Formula	Space group	Case	Method	Remark	Result
monoclinic SnSrS₃	C2/m, #12	-	vdW-DF-cx	-	cell volume per atom 24.0 Å³/atom
trigonal IrTeBr	P3m1, #156	-	rev-vdW-DF2	-	directionally averaged hole effective mass (harmonic mean) 0.758 m0; GH 18.95 GPa; modulus of elasticity (Hill average) 48.25 GPa; C11 112.1 GPa; C12 38.20 GPa
SnSi3	P2/m	-	r²SCAN	without LO-TO splitting	highest phonon wavenumber at q = 0 (without LO–TO splitting) 475 cm-1
orthorhombic Sc₃As₂S	Immm, #71	(100) plane strained biaxially by -2%	MS0	doubtful: the average over energy may be far from the value at the Fermi level itself, and can even change the other way	N(E) within ~0.2 eV of EF 0.274 states/eV per atom
monoclinic HgTi₂Cl₄	C2/m, #12	at a pressure of 0.5 GPa	rVV10	-	cell volume per atom 24.2 Å³/atom
trigonal WNbSiC₃	P3m1, #156	(101̄0) plane strained biaxially by -0.8%	PBEsol	-	lowest Γ-point phonon frequency excluding acoustic modes (imaginary reported as negative) 79.94 cm-1
orthorhombic NbTaAsN	Pmm2, #25	-	r²SCAN	-	cell volume per atom 14.1 Å³/atom
monoclinic MgAs₂	P2₁/m, #11	-	r²SCAN	-	N(E) within ~0.2 eV of EF 0.155 states/eV per atom
hexagonal AlRuTi₆C₄	P6̄m2, #187	-	PET-MAD-S 1.6 (machine-learned potential)	without LO-TO splitting	highest phonon wavenumber at q = 0 (without LO–TO splitting) 649 cm-1
rhombohedral SnPbSSe	R3m, #160	-	PBEsol	without LO-TO splitting	highest phonon wavenumber at q = 0 (without LO–TO splitting) 185 cm-1
Ba2SrPbTe2S2	P2/m	-	MS2	doubtful: the cell and its end members may not have kept one structure	Ba₂SrPbTe₄–Ba₂SrPbS₄ mixing energy (P2/m endmembers as reference) 71.73 meV atom⁻¹
CsYIn2I4Br2	P1	+2% uniaxial strain along [001], other dimensions held	GW (G₀W₀@r2SCAN)	-	computed band gap Eg 3.99 eV